Calculated properties

Calculations on orthorhombic intermetallic Ag$_2$Cu$_7$Al$_3$ (010) (space group #44) (thickness t = 11.1 Å) with r2SCAN yield an average nearest-neighbor distance of 2.559 Å, a geometric slab thickness excluding atomic radii of 9.536 Å and a smallest interatomic separation of 2.505 Å.
Calculations on tetragonal intermetallic La$_4$Y$_4$Sc (space group #139) with r2SCAN+SOC (remark: doubtful: it includes the strain energy of another functional's geometry) yield a formation enthalpy of 0.05 eV per atom.
Calculations on tetragonal In$_2$GaP$_2$Sb (space group #119) with r2SCAN+rVV10 yield a calculated direct gap E$_g$,dir of 0.460 eV.
Calculations on the (100) surface of Ag2HgGeTe4 (space group I-42m) (15.8 Å film) with HSE06 yield an ionization potential (IP) of 5.87 eV.
Calculations on monoclinic Sc$_4$CuSeS$_2$ (space group #10) with PBEsol yield a density of states within about 0.4 eV of the Fermi energy of 0.554 states/eV per atom.
Calculations on Nb substituting for Zr in ZrTiPd2Cu2In2 (space group P-4m2) (1 in 4) with r2SCAN yield an energy of substitution of 1.25 eV.
Calculations on an As atom occupying a Se lattice site (next to 1 Cd and 3 Mg) in trigonal magnesium cadmium zinc selenide (MgCdZnSe$_3$) (space group #156) (1 in every 12 substituted) with LDA (remark: doubtful: the moment doesn't fit the electron count, so bands are partly filled on this k-mesh) yield a total spin moment per cell of 0.774 μ_B and a maximum site-projected spin moment of 0.481 μ_B.
With r2SCAN, we obtain for an As atom occupying a P lattice site in tetragonal lanthanum palladium phosphide (LaPd$_4$P$_2$) (space group #136) (1 in every 8 substituted) an a-axis lattice constant of 7.857 Å, a cell parameter along the c axis of 3.827 Å, an average distance from the dopant site to its 6 nearest neighbors of 2.585 Å and a lattice volume change on a per-atom basis of 0.793 %.
With PBEsol, we obtain for orthorhombic intermetallic Ru$_3$Ir (100) (space group #44) (thickness t = 5.4 Å) a surface energy γ of 3.81 J m-2.
Calculations on RuInI6 (space group C2) with rev-vdW-DF2 yield an average volume per atom of 35.7 Å3/atom.
Calculations on a two-dimensional structure of monoclinic ordered PtSe$_{1.8}$Te$_{0.2}$ (space group #8) (2-layer) with r2SCAN+D3(BJ) yield an average nearest-neighbor distance of 2.517 Å, a thickness between the outermost atoms of 8.312 Å and an average interlayer distance d of 5.440 Å.
With HSE06, we obtain for triclinic Na$_3$Cu$_3$P$_2$S$_8$ (space group #1) a calculated band-gap energy of 3.18 eV.